Calculated properties

SiBiTe3 (space group R-3, #148), 2D form, 3-layer stack
functional: DFT-LDA
CBM depth below vacuum: 4.14 eV